First-principles data

We ran r²SCAN+rVV10 on Hg2Cd2SrBa (Imm2, no. 44) (remark: doubtful: it includes the strain energy of another functional's geometry) and found that its energy relative to the composition-weighted average of BaSrHg4 and BaSrCd4 in their F-43m forms is -16.44 meV per atom.